{"formula": "AlPS4", "sg": "I-4", "xc": "DFT-PBEsol", "single-crystal elastic constant C13 [GPa]": 23.11, "single-crystal elastic constant C33 [GPa]": 40.57, "single-crystal elastic constant C44 [GPa]": 26.71, "VRH Poisson's ratio": 0.225, "longitudinal wave speed cL in a polycrystal [km s⁻¹]": 4.428, "isotropic aggregate VS [km s⁻¹]": 2.638}
{"formula": "Cd6MgS7", "sg": "R3m", "xc": "DFT-r2SCAN", "single-crystal elastic constant C13 [GPa]": 42.74, "single-crystal elastic constant C33 [GPa]": 95.99, "single-crystal elastic constant C44 [GPa]": 15.14, "VRH Poisson's ratio": 0.367, "longitudinal wave speed cL in a polycrystal [km s⁻¹]": 4.370, "isotropic aggregate VS [km s⁻¹]": 2.000}
{"formula": "Cu2AuIn", "sg": "P4/mmm", "xc": "DFT-PBEsol", "single-crystal elastic constant C13 [GPa]": 130.0, "single-crystal elastic constant C33 [GPa]": 148.3, "single-crystal elastic constant C44 [GPa]": 65.59, "VRH Poisson's ratio": 0.380, "longitudinal wave speed cL in a polycrystal [km s⁻¹]": 3.923, "isotropic aggregate VS [km s⁻¹]": 1.728}
{"formula": "NiCu2In", "sg": "P4/mmm", "xc": "DFT-r2SCAN", "single-crystal elastic constant C13 [GPa]": 119.4, "single-crystal elastic constant C33 [GPa]": 189.2, "single-crystal elastic constant C44 [GPa]": 69.09, "VRH Poisson's ratio": 0.345, "longitudinal wave speed cL in a polycrystal [km s⁻¹]": 4.779, "isotropic aggregate VS [km s⁻¹]": 2.324}
{"formula": "GaB2NP2", "sg": "P3m1", "xc": "DFT-PBEsol", "single-crystal elastic constant C13 [GPa]": 55.18, "single-crystal elastic constant C33 [GPa]": 405.3, "single-crystal elastic constant C44 [GPa]": 108.2, "VRH Poisson's ratio": 0.186, "Vickers hardness (empirical model) [GPa]": 20.00, "longitudinal wave speed cL in a polycrystal [km s⁻¹]": 9.312}
{"formula": "MgCd2ZnSe4", "sg": "R3m", "xc": "DFT-PBEsol", "single-crystal elastic constant C13 [GPa]": 37.10, "single-crystal elastic constant C33 [GPa]": 90.49, "single-crystal elastic constant C44 [GPa]": 14.40, "VRH Poisson's ratio": 0.355, "longitudinal wave speed cL in a polycrystal [km s⁻¹]": 3.885, "isotropic aggregate VS [km s⁻¹]": 1.844}
{"formula": "AcTlSe2", "sg": "R-3m", "xc": "DFT-PBEsol", "single-crystal elastic constant C13 [GPa]": 28.17, "single-crystal elastic constant C33 [GPa]": 48.39, "single-crystal elastic constant C44 [GPa]": 24.17, "VRH Poisson's ratio": 0.286, "longitudinal wave speed cL in a polycrystal [km s⁻¹]": 2.913, "isotropic aggregate VS [km s⁻¹]": 1.595}
{"formula": "Cd2HgZnS4", "sg": "R3m", "xc": "DFT-PBEsol", "single-crystal elastic constant C13 [GPa]": 45.96, "single-crystal elastic constant C33 [GPa]": 109.0, "single-crystal elastic constant C44 [GPa]": 16.84, "VRH Poisson's ratio": 0.363, "longitudinal wave speed cL in a polycrystal [km s⁻¹]": 4.038, "isotropic aggregate VS [km s⁻¹]": 1.873}
{"formula": "WMo2Pt", "sg": "P4/mmm", "xc": "DFT (LDA)", "single-crystal elastic constant C13 [GPa]": 263.7, "single-crystal elastic constant C33 [GPa]": 409.9, "single-crystal elastic constant C44 [GPa]": 201.8, "VRH Poisson's ratio": 0.312, "longitudinal wave speed cL in a polycrystal [km s⁻¹]": 5.581, "isotropic aggregate VS [km s⁻¹]": 2.917}
{"formula": "Zn3SeTe2", "sg": "P3m1", "xc": "DFT-PBEsol", "single-crystal elastic constant C13 [GPa]": 31.77, "single-crystal elastic constant C33 [GPa]": 100.2, "single-crystal elastic constant C44 [GPa]": 22.03, "VRH Poisson's ratio": 0.298, "longitudinal wave speed cL in a polycrystal [km s⁻¹]": 3.941, "isotropic aggregate VS [km s⁻¹]": 2.113}
{"formula": "BaMgC2O6", "sg": "R-3", "xc": "DFT-HSE06", "single-crystal elastic constant C13 [GPa]": 47.48, "single-crystal elastic constant C33 [GPa]": 74.24, "single-crystal elastic constant C44 [GPa]": 21.87, "VRH Poisson's ratio": 0.312, "longitudinal wave speed cL in a polycrystal [km s⁻¹]": 5.635, "isotropic aggregate VS [km s⁻¹]": 2.945}
{"formula": "YInCO", "sg": "P63mc", "xc": "DFT-PBEsol", "single-crystal elastic constant C13 [GPa]": 83.77, "single-crystal elastic constant C33 [GPa]": 219.8, "single-crystal elastic constant C44 [GPa]": 54.09, "VRH Poisson's ratio": 0.277, "longitudinal wave speed cL in a polycrystal [km s⁻¹]": 6.067, "isotropic aggregate VS [km s⁻¹]": 3.369}
{"formula": "PdRhIn2", "sg": "P4/mmm", "xc": "DFT-PBEsol", "single-crystal elastic constant C13 [GPa]": 148.3, "single-crystal elastic constant C33 [GPa]": 167.1, "single-crystal elastic constant C44 [GPa]": 73.34, "polarization-averaged intraband plasma energy [eV]": 5.820, "basal-plane Drude plasma energy ħω_p [eV]": 5.232, "c-axis unscreened plasma energy [eV]": 6.845}
{"formula": "Ca2SrTi2O7", "sg": "I4/mmm", "xc": "DFT-PBEsol", "single-crystal elastic constant C13 [GPa]": 98.73, "single-crystal elastic constant C33 [GPa]": 293.9, "single-crystal elastic constant C44 [GPa]": 89.65, "VRH Poisson's ratio": 0.254, "longitudinal wave speed cL in a polycrystal [km s⁻¹]": 8.206, "isotropic aggregate VS [km s⁻¹]": 4.715}
{"formula": "HfTiAu2", "sg": "P4mm", "xc": "DFT-PBEsol", "single-crystal elastic constant C13 [GPa]": 128.3, "single-crystal elastic constant C33 [GPa]": 229.8, "single-crystal elastic constant C44 [GPa]": 95.51, "VRH Poisson's ratio": 0.307, "longitudinal wave speed cL in a polycrystal [km s⁻¹]": 4.161, "isotropic aggregate VS [km s⁻¹]": 2.197}
{"formula": "Hg2Zn3S5", "sg": "R3m", "xc": "DFT-PBEsol", "single-crystal elastic constant C13 [GPa]": 48.70, "single-crystal elastic constant C33 [GPa]": 131.3, "single-crystal elastic constant C44 [GPa]": 21.33, "VRH Poisson's ratio": 0.343, "longitudinal wave speed cL in a polycrystal [km s⁻¹]": 4.154, "isotropic aggregate VS [km s⁻¹]": 2.032}
{"formula": "LaPdSi", "sg": "P-6m2", "xc": "DFT-PBEsol", "single-crystal elastic constant C13 [GPa]": 78.13, "single-crystal elastic constant C33 [GPa]": 101.0, "single-crystal elastic constant C44 [GPa]": 21.71, "polarization-averaged intraband plasma energy [eV]": 4.243, "basal-plane Drude plasma energy ħω_p [eV]": 4.857, "c-axis unscreened plasma energy [eV]": 2.613}
{"formula": "CoPd3Ni4", "sg": "P4/mmm", "xc": "DFT-PBEsol", "single-crystal elastic constant C13 [GPa]": 182.8, "single-crystal elastic constant C33 [GPa]": 274.0, "single-crystal elastic constant C44 [GPa]": 123.7, "maximum local spin moment [μ_B]": 1.836, "VRH Poisson's ratio": 0.320, "longitudinal wave speed cL in a polycrystal [km s⁻¹]": 5.633}
{"formula": "Ca4As2ClI", "sg": "R-3m", "xc": "DFT-PBEsol", "single-crystal elastic constant C13 [GPa]": 20.00, "single-crystal elastic constant C33 [GPa]": 49.50, "single-crystal elastic constant C44 [GPa]": 19.10, "VRH Poisson's ratio": 0.252, "longitudinal wave speed cL in a polycrystal [km s⁻¹]": 4.189, "isotropic aggregate VS [km s⁻¹]": 2.412}
{"formula": "ScHBrI", "sg": "P63mc", "xc": "rVV10", "single-crystal elastic constant C13 [GPa]": 9.55, "single-crystal elastic constant C33 [GPa]": 39.86, "single-crystal elastic constant C44 [GPa]": 6.71, "VRH Poisson's ratio": 0.282}
{"formula": "NiCuAl2", "sg": "I-4m2", "xc": "DFT-PBEsol", "single-crystal elastic constant C13 [GPa]": 100.5, "single-crystal elastic constant C33 [GPa]": 240.5, "single-crystal elastic constant C44 [GPa]": 82.09, "VRH Poisson's ratio": 0.339}
{"formula": "LaLuCu2O2S2", "sg": "P4mm", "xc": "DFT-PBEsol", "single-crystal elastic constant C13 [GPa]": 67.95, "single-crystal elastic constant C33 [GPa]": 125.3, "single-crystal elastic constant C44 [GPa]": 14.41, "VRH Poisson's ratio": 0.356, "longitudinal wave speed cL in a polycrystal [km s⁻¹]": 4.380, "isotropic aggregate VS [km s⁻¹]": 2.074}
{"formula": "Sr3OS2", "sg": "P-3m1", "xc": "DFT (LDA)", "single-crystal elastic constant C13 [GPa]": 44.24, "single-crystal elastic constant C33 [GPa]": 114.2, "single-crystal elastic constant C44 [GPa]": 53.73, "VRH Poisson's ratio": 0.253, "longitudinal wave speed cL in a polycrystal [km s⁻¹]": 5.306, "isotropic aggregate VS [km s⁻¹]": 3.051}
{"formula": "Sr2MgAg", "sg": "P4mm", "xc": "DFT-HSE06", "single-crystal elastic constant C13 [GPa]": 15.26, "single-crystal elastic constant C33 [GPa]": 35.82, "single-crystal elastic constant C44 [GPa]": 13.41, "VRH Poisson's ratio": 0.254, "longitudinal wave speed cL in a polycrystal [km s⁻¹]": 3.257, "isotropic aggregate VS [km s⁻¹]": 1.870}